DFT results

Formula; Space group; System; Functional; Enthalpy relative to the fluorite phase [meV per atom]
TiO2; Pca2_1; at 6 GPa; DFT (PBE); -239.2